First-principles data

crystal & system & theory & remark & thermodynamic charge-state transition energy (-1/-2) measured from the valence band top of 4H-SiC [eV] \\
\hline
interstitial C near the SiO$_2$/4H-SiC interfaces on both polar faces & 0.6 Å into the amorphous SiO2 from interface 2, the C face, (000-1), of 4H-SiC against SiO2, bonded to 1 C + 2 O at charge +2, bonded to 1 C + 1 H + 1 O + 1 Si at charge -2 & HISS & one site in one model; one charge is only metastable; includes a wider rearrangement of the stack; the defect moves or rebonds away from this site; the same calculation in HSE06 missed its lab check & 4.06 \\